| compound | space group | system | method | remark | result |
|---|---|---|---|---|---|
| Rb3KS2 | P-4m2 | - | rSCAN | - | mean electron mass 0.35 electron masses |
| MgHg2ZnTe4 | P3m1 | +1.12% shear strain between [11-20] and [0001] | PET-OMat-S (machine-learned potential) | without LO-TO splitting | top optical phonon 248 cm⁻¹ |
| Rb3YI6 | R-3 | - | rMS-RPBEl | - | volume 58.4 Å³ per atom |
| Mg2Ga2PN | Imma | - | PBEsol | - | density of states within about 0.4 eV of the Fermi level 0.237 states/eV per atom; highest zone-centre vibration of the computed cell 684.6 cm⁻¹ |